We ran r²SCAN on a Ga atom (neighbours O at 1.81, 1.84, 1.86 and 1.88 Å; nearest metal Zn at 2.95 Å) in a-InGaZnO4 model prepared by cooling at 3 K/ps (defect-free, quenched sample 6) (remark: not checked against measurements; a learned potential made the glass) and found that its initial-state Ga 1s binding-energy shift (relative to its element's mean in the defect-free film) is 0.06 eV.
We ran PBEsol on r2SCAN+rVV10 geometries on a perovskite (SrHfO3)_8 cell with Mg occupying 1 and W occupying 1 of the Hf positions (lowest arrangement found, stress-free, space group P-1, pseudocubic axes a ≤ b ≤ c) (remark: not checked against measurements) and found that its mean Born effective charge of O along a is -2.70 e, its mean Born effective charge of O along b is -2.71 e and its mean Born effective charge of O along c is -2.66 e.
We ran ωB97X-D3(BJ) on the gas-phase reaction Mo(CO)5 + HOSiH2OSiH2OH → MoH(OSiH2OSiH2OH)(CO)5 (second reactant: a molecular model of a pair of neighbouring silanols; surface modeled: silica) (remark: the path may end in a higher isomer of the product) and found that its H-O distance (broken bond, in the product) is 3.66 Å and its Mo-H Mayer bond order (new bond in the product) is 0.69.
When aqueous [Zr(C2H3O2)(OH)(H2O)5]²⁺ (dodecahedral, singlet, ligand bound by 2 carboxyl O; ligand, in any protonation state: acetate) is calculated with ωB97M-V/SMD//B3LYP-D4 with no outer waters, the intrinsic atomic orbital charge on Zr is 1.80 e, the intrinsic atomic orbital charge on the acetate ligand is -0.51 e, the mean intrinsic atomic orbital charge per water ligand is 0.22 e, the intrinsic atomic orbital charge on the hydroxide ligand is -0.38 e and the intrinsic atomic orbital charge on the most positive H is 0.448 e.
When initially bare NiSi(010), in the setting Pnma, whose b is the shortest axis, after adsorbing 14.2 Br per nm² (1.13 nm² cell) is calculated with RPBE//r2SCAN+rVV10 (remark: a rebuilt layer, which a real surface needn't reach; the starting surface has a lower form), the work function is 4.48 eV and the change in work function from the unmodified surface is -0.07 eV.
When an O atom (bonded to 2 Ga and 1 Zn at 1.79 to 1.94 Å) in amorphous gallium-zinc oxide (2:1 Ga:Zn) (defect-free, quenched sample 8) is calculated with r2SCAN with semicore states (remark: such values missed their lab check; a learned potential made the glass), the quadrupole coupling C_Q of ¹⁷O is 5.11 MHz.
We ran harmonic transition-state theory on RPBE//rev-vdW-DF2 on the reaction ScCp2Cl* + H* → ScCp2* + HCl* on Al/Sc-terminated Al3Sc(111) precovered with 10.3 H per nm² (2.03 nm² cell) (remark: the saddle has no imaginary mode on a rigid slab; may be too fast, as any rise to the separated fragments isn't counted) and found that its log10 of the forward rate constant in s⁻¹ (200 °C, per site at unit coverages) is -5.2, its log10 of the forward rate constant in s⁻¹ (300 °C, per site at unit coverages) is -2.1 and its log10 of the forward rate constant in s⁻¹ (400 °C, per site at unit coverages) is 0.2.
We ran HSE06 on Ga on Ti's site next to Ga on Ti's site in rutile TiO2 in P42/mnm (charge -1, spin 1/2, about C2 symmetry, nucleus: Ti with 6 O at 1.92 to 2.01 Å, 4.53 Å from the atom with the most spin, mean of 2 alike) (remark: this charge is never the stable one) and found that its principal ⁴⁷Ti hyperfine value (smallest in size) is -0.19 MHz, its principal ⁴⁷Ti hyperfine value (middle in size) is -0.21 MHz, its principal ⁴⁷Ti hyperfine value (largest in size) is -0.54 MHz and its core-polarization part of the isotropic ⁴⁷Ti hyperfine coupling is -0.01 MHz.
When an O atom (bonded to 3 In at 2.03 to 2.10 Å) in amorphous In-Ga-Zn-O (In:Ga:Zn = 3:1:1) (defect-free, quenched sample 8) is calculated with r2SCAN with semicore states (remark: such values missed their lab check; a learned potential made the glass), the quadrupole coupling C_Q of ¹⁷O is 4.23 MHz.
We ran PBEsol on diffusion of the pair of substitutional Si and a vacancy on Ni sites along the coincidence interface of NiAl(110) with Si-terminated 3C-SiC(111) (matched at 10:14 surface cells, rotated by 10.9°, SiC strained by 1.4% and -0.6%) (remark: the same calculation in r2SCAN missed its lab check; an idealized interface; a path might leave an antisite behind; the defect's lowest form includes an antisite, and might come apart) and found that its migration barrier in the easiest direction minus the bulk's is 0.58 eV and its migration barrier in the easiest direction minus the bulk's, plus the segregation energy is -0.46 eV.
When O loss from MoO2Br2* to give MoOBr2* and O* on the Si-terminated (110) facet of Mo3Si already carrying 5.9 I adatoms per nm² (1.35 nm² cell) is calculated with rev-vdW-DF2 (remark: the layer rearranges into a higher form than its reference, and a lower one may exist), the Mo-O distance in the transition state (breaking bond) is 2.60 Å, the magnitude of the transition state's imaginary frequency (rigid slab) is 146 cm-1, the net Bader charge on the adsorbate in the transition state is -2.58 e and the zero-point correction to the forward barrier is -0.02 eV.
We ran ωB97X-D3(BJ) on gaseous Cu(dmap)I (dmap: 1-dimethylamino-2-propoxide) and found that its dipole moment is 6.68 D.
When a Ga atom (neighbours O at 1.86, 1.88 and 1.89 Å; H at 1.62 Å; nearest metal Zn at 2.93 Å; 1.62 Å from the defect) at an O vacancy holding two H (charge 0; as two H on metals; the missing O was bonded to 1 Ga and 3 Zn; nearest metals Ga at 1.8 Å, Zn at 2.1 Å, Zn at 2.2 Å, Zn at 3.1 Å and Zn at 3.2 Å) in amorphous gallium-zinc oxide (1:2 Ga:Zn) is calculated with HSE06 ΔSCF on r2SCAN geometries (remark: not checked against measurements; a learned potential made the glass; includes a lasting rearrangement of the glass), the core-level Ga 2p binding-energy shift (relative to its element's mean in the defect-free film) is 0.58 eV.
When a C atom (bonded to 3 H and N; one of 8 alike) of intact adsorbed Hf(NMe2)4 on bare Ge(100), with buckled dimers (p(2×2)) (coverage 0.78 per nm²) is calculated with HSE06 ΔSCF on r2SCAN+rVV10 geometries (remark: its lab check passed, but had no case like this), the core-level C 1s binding energy (from the vacuum level of the adsorbate-free surface, calibrated to one measured line) is 290.87 eV.
We ran HSE06 on r2SCAN geometries on a Ga atom (bonded to 5 O; 3.89 Å from the defect) at an O vacancy with one H 4.2 Å away (charge -1; as H on metal; the missing O was bonded to 1 In and 3 Zn; the metals nearest to the vacant site are Ga at 1.5 Å, In at 1.8 Å, Zn at 2.5 Å, Zn at 2.6 Å and Zn at 3.3 Å) in amorphous In-Ga-Zn oxide (In:Ga:Zn = 1:1:4) (remark: such values missed their lab check; a learned potential made the glass; metals trap two of the electrons, and in HSE06 such forms are almost never as stable as charge +1) and found that its quadrupole coupling C_Q of ⁷¹Ga is -16.4 MHz.
When H interstitial in amorphous In-Mg-O (In:Mg = 5:1) is calculated with DD-PBE0 (remark: a learned potential made the glass; not checked against measurements; some of its traps are shallow in r2SCAN, and may ionise in a larger cell), the standard deviation over sites of the energy as a hydroxyl beside two trapped electrons less that as a hydride (charge -1) is 0.49 eV.
When a Si atom (bonded to H and 3 N) of intact adsorbed SiH(NMe2)3 on pristine W(110) (coverage 0.88 per nm²) is calculated with r2SCAN+rVV10 (remark: at best metastable, as a reacted form is lower), the bond length Si-H is 1.53 Å, the bond length Si-N is 1.87 Å and the height above the adsorbate-free surface's top heavy atom is 2.5 Å.
We ran HSE06//r2SCAN+rVV10 on I-covered Si(111) at 10.4 I atoms/nm², starting from the clean (2×2) reconstruction with adatoms and rest atoms (1.53 nm² cell) (remark: a rebuilt layer, which a real surface needn't reach; r2SCAN+rVV10 missed its lab check on level shifts) and found that its shift of the vacuum level from the unmodified surface (against the potential deep in the slab) is 0.69 eV.
When the Si-N cleavage reaction in the SiN_x wet etch by aqueous NH3 (model cluster Si(NHSiH3)3-NH2) (3 further explicit waters, etchant at 1 mol/L, associative path) is calculated with LC-ωPBE-D3(BJ)/SMD//B3LYP-D4 (remark: this method missed its lab check), the Gibbs energy of the reactant complex relative to the separated reactants (25 °C) is 21.1 kJ/mol, the Gibbs energy of the first transition state relative to the separated reactants (Si-O forms and H transfer, 25 °C) is 65.9 kJ/mol, the Gibbs energy of the first intermediate relative to the separated reactants (adduct, 25 °C) is 65.8 kJ/mol, the Gibbs energy of the second transition state relative to the separated reactants (H transfer, 25 °C) is 68.4 kJ/mol, the Gibbs energy of the second intermediate relative to the separated reactants (adduct, 25 °C) is 12.2 kJ/mol and the Gibbs energy of the third transition state relative to the separated reactants (Si-N forms, 25 °C) is 67.4 kJ/mol.
When the third transition state of the wet etch of Si by aqueous HF2⁻, for cleavage of the Si-Si bond of the cluster SiF3-SiH2SiH3 (3 further explicit waters, etchant at 1 mol/L, associative path; at this point: Si-Si breaks and H transfer) is calculated with B3LYP-D4/C-PCM, the Si-Si distance (bond to the leaving group) is 3.190 Å and the magnitude of the imaginary frequency is 115 cm-1.
We ran PBEsol on rescaled r2SCAN geometries on C trapped at a vacancy of Rh in RhSi in Pnma (C next to 4 Si and 1 Rh, host Si displaced off the lattice sites, including the vacancy's formation, C taken from diamond, removed Rh referred to the pure element) (remark: not checked against measurements) and found that its solution energy (without zero-point energy) is 4.43 eV.
We ran PBEsol at r2SCAN's lattice on silicon on the aluminum site in cubic AlAs (charge +1, Td symmetry, atom: the defect's Si, with 4 As as neighbours) and found that its single-atom (Einstein) wavenumber (stiffest axis, with all other atoms held, 64-site cell, one k-point) is 340 cm-1.
When BeTe in F-43m (in shear on (111) along [11-2], other stresses relaxed) is calculated with RPBE, the true shear stress (at 42% shear strain) is 6.53 GPa, the true shear stress (at 44.2% shear strain) is 6.56 GPa, the true shear stress (at 45.5% shear strain) is 6.57 GPa and the true shear stress (at 46.4% shear strain) is 6.53 GPa.
When a silicon vacancy close to the interface between a SiO2 overlayer and 4H-SiC(1-100) (2.1 Å into the 4H-SiC from interface 2, at a site bonded to 4 C) is calculated with HSE06 (remark: one site in one model), the net spin moment (charge state -1) is 3 μB, the shortest distance across the vacancy, C-C (charge state -1) is 3.23 Å and the largest Hirshfeld spin of one atom, on C (charge state -1) is 0.51 μB.
When reconstructed hydroxylated tetragonal SrTiO3(001) with SrO termination, μ2-OH bridging two Sr plus lattice OH, after substitution of 5.0 OH/nm² by F (1.21 nm² cell) is calculated with r2SCAN+rVV10 (remark: from a provisional projection), the mean ICOHP of the intact back bonds to O before the modification (surface Sr bonded to 1 F of the added atoms) is -0.72 eV and the mean ICOHP of the intact back bonds to O after the modification (surface Sr bonded to 1 F of the added atoms) is -0.68 eV.
When intact adsorbed HfCl4 on hydroxylated (0001) surface of hexagonal La2O3 with 10.0 OH groups per nm² (coverage 0.83 per nm²) is calculated with r2SCAN on r2SCAN+rVV10 geometries (remark: one of several forms of this termination; the surface is metastable, as it has a lower form; a bond of the surface opens), the shift of the vacuum level by the adsorbate (relative to the adsorbate-free surface) is 2.07 eV.
We ran r2SCAN+rVV10 on layered hexagonal phase of GaN containing strontium at 16.7% and germanium at 16.7% of the cation sites, constrained to stay flat (stress-free, one quasi-random Ga32Sr8Ge8N48 cell) and found that its effective coordination number of N is 3.1 and its mean bond length of N is 1.946 Å.
When the band of the O-H stretch of weakly hydrogen-bonded OH bonded to Si (the lower in wavenumber of 2 such; one mode per cell) at the reacting site before the step O-H* + Hf(MeCp)2Me(OMe) → O-Hf(MeCp)2Me* + MeOH on α-cristobalite SiO2(101) with 4.9 single silanols per nm² (1.6 nm² cell) is calculated with rev-vdW-DF2, the mean length of the stretching bonds is 0.981 Å.
We ran binary-encounter-Bethe (BEB) theory on G0W0 levels//ωB97X-D3(BJ) on gaseous In(OEt)3 (name: triethoxoindium) (remark: this method missed its lab check) and found that its peak total electron-impact ionization cross section is 27.4 Å².
When the reaction Si2Cl6* → 2 SiCl3* on Si-terminated TaSi2(10-12) precovered with 17.7 Ta per nm² (1.53 nm² cell) is calculated with RPBE//rev-vdW-DF2 (remark: the layer has a lower arrangement that the search missed; only an estimate, as no saddle converged; a reactant or product has no intact minimum), the energy of the transition state relative to the gas-phase reactant is -0.33 eV.
We ran r2SCAN+rVV10 on a restructured amorphous Ta2O5 surface bearing OH groups following uptake of 4.7 HCl per nm² (1.27 nm² cell) (remark: a rebuilt layer, which a real surface needn't reach; one patch of a glass that a learned potential made; the starting surface has a lower form) and found that its number of broken back bonds in the cell is 1.
We ran harmonic transition-state theory on optB88-vdW//rev-vdW-DF2 on the reaction O3* → O2* + O* on Ru(10-15) precovered with 8.9 O per nm² (1.35 nm² cell) (remark: the same calculation in rev-vdW-DF2 missed its lab check on clean surfaces' barriers; the layer rearranges into a higher form than its reference, and a lower one may exist; the search may have missed a lower arrangement of the layer; the barrier may be far too high, as the top wasn't joined to the reactant; no saddle, as the path falls straight to the products) and found that its log10 of the backward rate constant in s⁻¹ (300 °C, per site at unit coverages) is -9.7.